Crystal	Space group	System	Functional	Remark	Result
HgGa2Se2Te2	C2	S substituting for Te, 1 in 10	HSE06	-	calculated width of the largest electronic gap close to E_F 1.481 eV; calculated energy separation between the highest filled and lowest empty states 1.481 eV
PtNi (11-20) surface	P3m1, No. 156	8.0 Å film	PET-OMat-S (machine-learned potential)	-	surface energy per unit area 2.24 J m⁻²
Y6CaSe8	Fm-3m, No. 225	substitutional S on the Se site (5-fold site), 6.25% S	HSE06	doubtful	density of electronic states g(E) within roughly 0.4 eV on either side of the Fermi level 0.281 states/eV per atom
Zn2HgCdTeSe3	Pm, No. 6	-	Stillinger-Weber (force field)	-	V/N 26.5 A^3/atom